Computed values

Al3AsO6 (space group R3, no. 146) was studied in r2SCAN+rVV10, where its magnetic moment per atom equals 0.0 μ_B/atom.
Within r2SCAN+rVV10, TlBiTe2 (space group P-3m1, no. 164) is found to have a magnetic moment per atom of 0.0 μ_B/atom.
RhPt2 (space group Pnma, no. 62) was studied in DFT-PBE, where its magnetic moment per atom equals 0.0 μ_B/atom.
Within DFT-r2SCAN, CeRuTe (space group F-43m, no. 216) is found to have a magnetic moment per atom of 0.0 μ_B/atom.
Within DFT-r2SCAN, Lu2BeO4 (space group Fddd, no. 70) is found to have a magnetic moment per atom of 0.0 μ_B/atom.
Within DFT-r2SCAN, Na2HgPb (space group F-43m, no. 216) is found to have a magnetic moment per atom of 0.0 μ_B/atom.
BiTh3N3 (space group P63mc, no. 186) was studied in DFT-PBE, where its magnetic moment per atom equals 0.0 μ_B/atom.
Within DFT-PBE, Mo3O5F (space group Pmn21, no. 31) is found to have a magnetic moment per atom of 0.0 μ_B/atom.
Within DFT-HSE06, KTcO(AsO4) (space group C2/c, no. 15) is found to have a magnetic moment per atom of 0.0 μ_B/atom.
Cu2CdO4 (space group P2/c, no. 13) was studied in r2SCAN+rVV10, where its magnetic moment per atom equals 0.0 μ_B/atom.
LiNiAl2 (space group Fm-3m) was studied in DFT-r2SCAN, where its magnetic moment per atom equals 0.0 μ_B/atom.
ordered Cd0.625Zn0.375Se0.5S0.5 (space group P-4, no. 81) was studied in DFT-r2SCAN, where its magnetic moment per atom equals 0.0 μ_B/atom.